Computed values

Cu$_2$NiSr(11$\bar{2}$0) surface (space group R3m), 6.2 Å slab by PBEsol → surface formation energy 1.25 J m-2
MnCO3 (space group P2/c), (010) surface, 14.3 Å film by HSE06 (remark: not the ground state) → net magnetization 1.00 μB per atom
Pt$_2$Rh, film, in (001) orientation,, ca. 12 Å thick by HSE06 → theoretical electronic band gap 0.00 eV
Al$_2$CNNb$_4$ (space group P$\bar{3}$m1), tantalum substitutional on niobium (next to 3 C), 1 out of 16 by r2SCAN → length of lattice vector a 3.042 Å, c-axis lattice parameter 14.19 Å, average of the 3 shortest interatomic distances from the doping site 2.154 Å, relative change in mean atomic volume -0.091 %
CoNb$_3$ (space group Pm$\bar{3}$n), neutral cobalt-on-niobium antisite defect, supercell size: 32 atoms by HSEsol → near-Fermi-level density of states (DOS, window half-width ≈ 0.4 eV) 0.610 states/eV per atom
Ag$_3$Te (space group Pm$\bar{3}$m), lead substitutional on silver, 1 out of 24 by r2SCAN+SOC → near-Fermi-level density of states (DOS, window half-width ≈ 0.4 eV) 0.202 states/eV per atom
InN$_4$ScY$_2$(100) surface (space group Pmm2), 11.9 Å slab by r2SCAN+D3(BJ) → ionization potential (IP) 3.63 eV
LaO$_6$PbSb(11$\bar{2}$0) surface (space group P312), 8.2 Å slab by WC → ionization potential (IP) 6.79 eV
Pt$_2$Se$_6$Ta (space group P$\bar{3}$m1), niobium substitutional on tantalum, 1 out of 4 by r2SCAN+D3(BJ) → near-Fermi-level density of states (DOS, window half-width ≈ 0.4 eV) 0.244 states/eV per atom
HfIrMoZr(110) surface (space group F$\bar{4}$3m), 9.2 Å slab by HSE06 → theoretical electronic band gap 0.00 eV
InSe$_2$Y(11$\bar{2}$0) surface (space group R3m), 6.1 Å slab by LDA (remark: doubtful: it includes the strain energy of another functional's geometry) → surface formation energy 0.69 J m-2
MnS2, sheet by mBEEF → largest local magnetic moment (spin contribution) 3.196 μ_B
AuSb2S2 (space group P-1), Ni substituting for Au, 1 in 6 by rVV10 → near-Fermi-level density of states (DOS, window half-width ≈ 0.4 eV) 0.244 states/eV per atom
Al$_2$InN$_5$Sc$_2$ (space group Imm2), neutral indium-on-aluminum antisite defect (site 1 of 2), 50-atom supercell, referenced to the pure elements by BLYP (remark: doubtful: it includes the strain energy of another functional's geometry) → defect formation energy 4.57 eV
In5GaP4Sb2 (space group Cm) by GAM → theoretical E$_{LUMO}$ − E$_{HOMO}$ 0.000 eV
Mg$_3$SSe$_2$(100) surface (space group Immm), 3.8 Å slab by HSE06 → ionization potential (IP) 6.15 eV
ordered CdS$_{0.5}$Se$_{0.5}$ (space group Pmmn) by r2SCAN+rVV10 (remark: doubtful: it includes the strain energy of another functional's geometry) → formation energy from the elements -0.70 eV per atom
HfTiRh6 (space group P4/mmm), neutral Rh-on-Ti antisite, 32-atom cell by PBEsol → near-Fermi-level density of states (DOS, window half-width ≈ 0.4 eV) 0.891 states/eV per atom
Br$_2$K$_2$ORb$_2$ (space group I4/mmm) by MVS (remark: doubtful) → directionally averaged hole effective mass (harmonic mean) 1.826 m0
TiCoGe (space group Pnma), (100) surface, 9.2 Å film by r2SCAN → surface formation energy 2.21 J m-2
C$_4$SiTa$_2$Ti (space group P3m1) by r2SCAN → near-Fermi-level density of states (DOS, window half-width ≈ 0.4 eV) 0.373 states/eV per atom
BaIr2Sn2, (010) film, about 12 Å thick (on the ordered crystal's own axes), with Pb for the outermost Sn by HSE06 → near-Fermi-level density of states (DOS, window half-width ≈ 0.2 eV) 0.429 states/eV per atom
r-boron nitride, neutral boron-on-nitrogen antisite defect, supercell size: 64 atoms, chemical potential limit: B-rich by HSE06 (remark: doubtful: it includes the strain energy of another functional's geometry) → defect formation energy 4.65 eV
In2Al3P2As3 (space group Cm), Hg substituting for Al (next to 1 As and 3 P), 1 in 15 by PET-OMat-S (machine-learned potential) → energy of substitution 1.65 eV
SnTi$_3$ (space group Pm$\bar{3}$m), bismuth substitutional on titanium, 1 out of 24 by r2SCAN → energy of substitution 0.92 eV
Cs2KNiF6 (space group Fm-3m), (110) surface, 9.4 Å film by r2SCAN → workfunction 5.60 eV
D019 Mg3Y (space group P63/mmc), Mn substituting for Mg, 1 in 18 by HISS → near-Fermi-level density of states (DOS, window half-width ≈ 0.4 eV) 0.583 states/eV per atom, degree of spin polarisation around E$_F$ -0.20 %, total spin magnetic moment of the cell 3.798 μ_B, largest local magnetic moment (spin contribution) 4.816 μ_B
HfO$_8$TiZr$_2$ (space group Imm2) by SevenNet-0 (machine-learned potential) → formation energy from the elements -3.31 eV per atom
NbO$_5$V (space group C2) by PBEsol+U → theoretical max. energy gap near E$_F$ 1.882 eV, theoretical E$_{LUMO}$ − E$_{HOMO}$ 1.882 eV
ferrous pseudobrookite (iron dititanate), (001) surface, 5.0 Å slab by HSE06 → theoretical electronic band gap 2.73 eV
MnSn$_2$Te$_4$(110) surface (space group C2/m), 11.7 Å slab by PBEsol → average nearest-neighbor distance 2.755 Å, extent of the slab's atomic coordinates along the surface normal 10.77 Å, minimum distance between any two atoms 2.615 Å
BrCl$_5$HOs (space group Cm) by LDA (remark: doubtful) → cell volume per atom 19.1 Å³ per atom